DFT results

We ran DFT (PBE) on Pt3Bi2S2 (I213) and found that its near-Fermi-level density of states (DOS, window half-width ≈ 0.4 eV) is 0.246 states/eV per atom.

We ran DFT (PBE) on a neutral P vacancy defect (Vac_P) in Mg2Ni3P (R-3m) (24 atoms/cell) and found that its near-Fermi-level density of states (DOS, window half-width ≈ 0.4 eV) is 0.485 states/eV per atom.

When a neutral Mo-on-Ti antisite in HfTiMo2Si4 (C2/m) (32-atom cell) is calculated with r2SCAN+D3(BJ)-ATM, the near-Fermi-level density of states (DOS, window half-width ≈ 0.4 eV) is 0.380 states/eV per atom.

When Nb2W4Mo (Fmm2) is calculated with SCAN, the near-Fermi-level density of states (DOS, window half-width ≈ 0.4 eV) is 0.447 states/eV per atom.